Calculated properties

* WV4Ti (F-43m), (001)-plane biaxial strain: +1%: r²SCAN (remark: without LO-TO splitting) highest-frequency Γ mode without LO–TO splitting 382 cm^-1